Simulation summary

HSE06-D3(BJ)//r²SCAN+rVV10 gives the etch step (*Ge)(*GeH)2Ge(CH3) + H2O(g) → (*Ge)(*GeH)Ge(CH3)(OH) + *GeH2 (H2O breaking the Ge-Ge chain bond) on H-Ge(110) surface with each top Ge atom singly terminated (1.36 nm² surface cell) (remark: its k-points omit Γ, so the gap may be too wide) a calculated gap of the thin slab with its surface states (before the step) of 2.47 eV, a highest occupied level of the slab (before the step, relative to vacuum) of -5.03 eV, a lowest unoccupied level of the slab (before the step, relative to vacuum) of -2.56 eV and a calculated gap of the thin slab with its surface states (with the products adsorbed) of 2.38 eV.
HSE06-D3(BJ)//r²SCAN+rVV10 predicts that the reaction O-H* + SiI4 → O-SiI3* + HI (first ligand exchange) on (101) face of α-cristobalite (SiO2) bearing 4.9 single silanols (≡Si–OH) per square nanometre (1.63 nm² supercell) has a calculated gap of the thin slab with its surface states (before the step) of 7.75 eV, a highest occupied level of the slab (before the step, relative to vacuum) of -9.20 eV, a lowest unoccupied level of the slab (before the step, relative to vacuum) of -1.44 eV, a calculated gap of the thin slab with its surface states (at the transition state) of 2.84 eV, a calculated gap of the thin slab with its surface states (after the step, with any gaseous product gone) of 4.71 eV and a highest occupied level of the slab (after the step, with any gaseous product gone, relative to vacuum) of -7.34 eV.
HSE06-D3(BJ)//r²SCAN+rVV10 gives the etch step (*N)3Si(OH) + H2O(g) + H2O(g) → (*N)2Si(OH)2 + *NH + H2O(g) (H2O breaking the Si-N back bond, with a second H2O as the proton's relay) on amorphous Si3N4 with 4.3 NH2 and 4.3 NH per nm² (at the Si that starts bonded to O at 1.65, N at 1.74, N at 1.75 and N at 1.77 Å, whose 1.75 Å bond breaks, 1.16 nm² cell) (remark: one patch of a glass that a learned potential made; one site of one small amorphous model; the surface is metastable, as it has a lower form) a calculated gap of the thin slab with its surface states (before the step) of 4.46 eV, a highest occupied level of the slab (before the step, relative to vacuum) of -5.33 eV, a lowest unoccupied level of the slab (before the step, relative to vacuum) of -0.87 eV and a calculated gap of the thin slab with its surface states (at the transition state) of 4.43 eV.
HSE06-D3(BJ)//r²SCAN+rVV10 predicts that the reaction Si-H* + Al(acac)3 → Si-Al(acac)2* + Hacac (ligand exchange on a hydrogen-ended surface) on hydrogen-passivated Si(100)-2×1 surface with one H bonded to each dimer Si atom (1.18 nm² supercell) (remark: its k-points omit Γ, so the gap may be too wide) has a calculated gap of the thin slab with its surface states (before the step) of 2.12 eV, a highest occupied level of the slab (before the step, relative to vacuum) of -5.50 eV, a lowest unoccupied level of the slab (before the step, relative to vacuum) of -3.38 eV, a calculated gap of the thin slab with its surface states (after the step, with any gaseous product gone) of 2.12 eV, a highest occupied level of the slab (after the step, with any gaseous product gone, relative to vacuum) of -4.21 eV and a lowest unoccupied level of the slab (after the step, with any gaseous product gone, relative to vacuum) of -2.09 eV.